First-principles data

According to optB88-vdW//rev-vdW-DF2, the dissociation of adsorbed Mo(NH3)F into adsorbed Mo(NH3) and F on Mo/N-terminated β-Mo2N(001) (remark: this method puts whole depositions too far uphill) has a reaction energy at infinite separation of the adsorbed species of 0.19 eV. According to optB88-vdW//rev-vdW-DF2, *CH2CHCCH2 + *O → *CH2CCHCH + *OH on Rh(111) (remark: not checked against measurements) has a reaction energy at infinite separation of the adsorbed species of 0.28 eV. At the rev-vdW-DF2//r²SCAN+rVV10 level, the reaction [CH3O3S]* + HfCl4 → Cl* + [CH3O3S]HfCl3 at a full inhibitor layer of methanesulfonic acid (bound by MeSO3H + OH* → CH3SO3* + H2O; 3.4 per nm²), less one molecule per cell, on amorphous SiO2 with 4.1×10¹⁴ OH/cm² (surface cell area 1.45 nm²) (remark: not checked against measurements; one patch of a glass that a learned potential made; the separated products may be too high; the slab has a lower form) shows a reaction energy from the separated reactants to the separated products of 0.28 eV. At the optB88-vdW//rev-vdW-DF2 level, acac ligand loss from Al(N(CH3)2)2(acac)* to give Al(N(CH3)2)2* and acac* on the Al/Sc termination of Al3Sc(111) (acac: acetylacetonate) (remark: this method puts whole depositions too far uphill) shows a reaction energy at infinite separation of the adsorbed species of 0.03 eV. At the rev-vdW-DF2 level, ring scission on Mo(321) (*cyclo[BBB] → *BBB) (remark: not checked against measurements) shows a reaction energy at infinite separation of the adsorbed species of -0.25 eV. At the rev-vdW-DF2//r²SCAN+rVV10 level, the reaction N-H* + Mo(MeCp)(CO)2(NO) → N-Mo(CO)2(NO)* + MeCpH (Mo(MeCp)(CO)2(NO) = dicarbonyl(methylcyclopentadienyl)(nitrosyl)molybdenum) on AlN(0001), with NH2 on three in four of the top Al atoms and NH3 on the rest (1.00 nm² cell) (remark: not checked against measurements; the gaseous product is hardly bound there; the polar slab has an unscreened field) shows a ΔEr for forming the adsorbed products from the non-interacting reactants of 2.15 eV. At the optB88-vdW//r²SCAN+rVV10 level, the reaction SiH3Me → SiH2Me* + H* (opening one of the surface's Si-Ge bonds; SiH3Me = methylsilane) on Si0.5Ge0.5(100)-(2×1), with one H on each dimer atom (1.22 nm² cell) (remark: not checked against measurements; one random arrangement of the alloy) shows a ΔEr for forming the adsorbed products from the non-interacting reactants of -0.38 eV. According to r²SCAN+rVV10//rev-vdW-DF2, dissociation of adsorbed AlH(CH3)I into Al(CH3)I* and H* on Al-terminated Al3Ti(110) (remark: this method puts whole depositions too far uphill) has a reaction energy at infinite separation of the adsorbed species of 0.00 eV. At the optB88-vdW//rev-vdW-DF2 level, the reaction Al(CH3CH(CH2)CH3)3I* + TiI3* → Al(CH3CH(CH2)CH3)2I* + Ti(CH3CH(CH2)CH3)I3* on Al-terminated γ-TiAl(110) (remark: this method puts whole depositions too far uphill) shows a reaction energy at infinite separation of the adsorbed species of -0.18 eV. According to r²SCAN+rVV10//rev-vdW-DF2, the reaction Ta(N(CH3)2)2(NH3)* → Ta(N(CH3)2)(NH3)* + N(CH3)2* on N-terminated ε-TaN(10-11) (remark: this method puts whole depositions too far uphill) has a reaction energy at infinite separation of the adsorbed species of -0.01 eV. At the rev-vdW-DF2//r²SCAN+rVV10 level, the etch step (*Si)2SnCl2 → the surface without it + SnCl2(g) (SnCl2 leaving; once the site has reacted with 1 Cl2; Sn in place of the reacting Si atom) on Si(100)-(2×1), with one Cl on each dimer atom (1.18 nm² cell) (remark: r2SCAN+rVV10 missed its lab check on desorption; includes the strain of a crowded layer) shows a reaction energy E_rxn with the separated products as the final state of 0.57 eV. At the optB88-vdW//rev-vdW-DF2 level, W(CO)3* dissociation to W(CO)2* + CO* on Si-terminated WSi2(112) (tetragonal phase) (remark: this method puts whole depositions too far uphill) shows a reaction energy at infinite separation of the adsorbed species of 0.45 eV. At the RPBE//rev-vdW-DF2 level, the decomposition of surface-bound CH3CH2CH2CH3 to surface-bound CH3CH2CH2CH2 and hydrogen adatom on Co(0001) (remark: not checked against measurements) shows a reaction energy at infinite separation of the adsorbed species of 0.51 eV. According to r²SCAN+rVV10//rev-vdW-DF2, scission of surface-bound CCCC into surface-bound CCC and a carbon adatom on the Si termination of CoSi2(111) (remark: not checked against measurements; the surface itself rearranges) has a reaction energy at infinite separation of the adsorbed species of 1.45 eV. According to ωB97M-V//r²SCAN+rVV10, the reaction O-H* + ZrCl4 → O-ZrCl3* + HCl (first ligand exchange) on hydroxylated wurtzite ZnO(10-10), with 3.0 terminal OH, 3.0 bridging OH and 3.0 H2O per nm² (1.34 nm² supercell) (remark: not checked against measurements) has an E_rxn at the most stable site found (separated products vs. separated reactants) of -1.39 eV. According to RPBE//r²SCAN+rVV10, the reaction O-H* + Hf(NMe2)4 → O-Hf(NMe2)3* + HNMe2 (first ligand exchange) on 4H-SiC(0001), with one OH on each top Si atom (0.98 nm² cell) (remark: not checked against measurements; on the hexagonally stacked one of this polytype's two terraces; other bonds change too) has a reaction energy from separated reactants to separated products of -0.40 eV and a reaction energy ΔE, separated reactants → adsorbed products (before desorption) of 1.36 eV. According to optB88-vdW//rev-vdW-DF2, the reaction Ir(CH2CHCH2)(CO)* → Ir(CH2CHCH2)* + CO* on Ir(211) (remark: this method puts whole depositions too far uphill) has a reaction energy at infinite separation of the adsorbed species of -0.21 eV. According to RPBE//rev-vdW-DF2, the decomposition of surface-bound WOF2 to surface-bound WOF and fluorine adatom on W(110) (remark: this method puts whole depositions too far uphill) has a reaction energy at infinite separation of the adsorbed species of -0.27 eV. At the rev-vdW-DF2 level, the reaction Ni(Cp)* → Ni* + (Cp)* on Al/Ni-terminated NiAl(110) precovered with 2.1 I per nm² (supercell area of 0.94 nm²) (remark: this method puts whole depositions too far uphill) shows a reaction energy at infinite separation of the adsorbed species of 1.01 eV. At the r²SCAN+rVV10//rev-vdW-DF2 level, *CH2NH2 → *CH2NH + *H on the Ni/Si-terminated NiSi(111) facet (remark: not checked against measurements) shows a reaction energy at infinite separation of the adsorbed species of -0.72 eV. At the rev-vdW-DF2 level, the surface reaction SiH2F* → SiHF* + H* on the Si-terminated PtSi(011) surface (axes b < a < c) (remark: not checked against measurements) shows a reaction energy at infinite separation of the adsorbed species of -0.37 eV. According to r²SCAN+rVV10, the reaction Ru(acac)2(CO)2 → Ru(acac)(CO)2* + acac* (Ru(acac)2(CO)2 = bis(acetylacetonato)dicarbonylruthenium) on Cu native-oxide surrogate, Cu2O(100) with 5.6 bridging OH per square nanometer (surface cell area 1.43 nm²) (remark: not checked against measurements) has a ΔEr for forming the adsorbed products from the non-interacting reactants of -0.39 eV. According to RPBE//r²SCAN+rVV10, the reaction GeH2(g) → GeH2* (addition to dangling bonds; the Ge atom bridges the two sites) at the two atoms of one dimer (bare Ge and bare Ge) on H/Ge(001)-(2×1), H-covered everywhere but the reaction site (2.56 nm² supercell) (remark: not checked against measurements) has a reaction energy from separated reactants to product of -1.77 eV. According to HSE06-D3(BJ)//r²SCAN+rVV10, the reaction [C2H5O]* + Hf(NMe2)4 → NMe2* + [C2H5O]Hf(NMe2)3 (Hf(NMe2)4 = tetrakis(dimethylamido)hafnium) at a full inhibitor layer of ethanol (bound by EtOH + OH* → C2H5O* + H2O; 5.4 per nm²), less one molecule per cell, on amorphous Al2O3 with 7.2×10¹⁴ OH/cm² (surface cell area 1.11 nm²) (remark: not checked against measurements; one patch of a glass that a learned potential made; the slab has a lower form) has a ΔEr for forming the adsorbed products from the non-interacting reactants of -0.74 eV. At the optB88-vdW//rev-vdW-DF2 level, the surface reaction CH3CNCH3* → CH3NCCH2* + H* on the Si-terminated IrSi(011) surface (axes b < a < c) (remark: not checked against measurements) shows a reaction energy at infinite separation of the adsorbed species of 0.49 eV. According to r²SCAN+rVV10, the reaction Ru(dmbd)(CO)3 → C9H9O3Ru* + H* (by C-H scission; Ru(dmbd)(CO)3 = tricarbonyl(2,3-dimethylbutadiene)ruthenium) at a full inhibitor layer of ethanol (bound by EtOH → C2H5O* + ½ H2; 5.7 per nm²) on pristine Ru(0001) (surface cell area 1.57 nm²) (remark: not checked against measurements; the inhibitors move aside, over an unknown barrier) has a ΔEr for forming the adsorbed products from the non-interacting reactants of 0.48 eV. At the optB88-vdW//rev-vdW-DF2 level, dissociation of adsorbed CH2OH into CHOH* and H* on Si-terminated TaSi2(10-12) (remark: not checked against measurements; the surface itself rearranges) shows a reaction energy at infinite separation of the adsorbed species of 0.42 eV. At the r²SCAN+rVV10//rev-vdW-DF2 level, the surface reaction CH3CH_ads → CH3_ads + CH_ads over Cu(111) (remark: not checked against measurements) shows a reaction energy at infinite separation of the adsorbed species of 0.63 eV. According to r²SCAN+rVV10, the reaction butanal → C4H8O* (in which its C bonds to the surface's O) on hydroxylated m-ZrO2(-111) surface (4.5 bridging OH/nm²) (surface cell area 1.33 nm²) (remark: not checked against measurements) has a ΔEr for forming the adsorbed products from the non-interacting reactants of -1.44 eV. At the RPBE//r²SCAN+rVV10 level, the ligand transfer F* + SiBr4 → Br* + SiFBr3, which hands Br to the added Al atom (originally bonded to 5 F) on α-AlF3(01-12) with an added AlF3 monomer (1.92 nm² supercell) (remark: not checked against measurements; the product has a lower form) shows a reaction energy from the separated reactants to the separated products of -0.13 eV and a product desorption energy of -0.63 eV. According to r²SCAN+rVV10//rev-vdW-DF2, the reaction CH3C* → CH3* + C* on Si-terminated MnP-type RhSi(011) (axes b < a < c) (remark: not checked against measurements) has a reaction energy at infinite separation of the adsorbed species of 0.05 eV. According to optB88-vdW//rev-vdW-DF2, Al(CH3)F2* dissociation to AlF2* + CH3* on Al3Ta(110)-Al (remark: this method puts whole depositions too far uphill) has a reaction energy at infinite separation of the adsorbed species of 0.87 eV.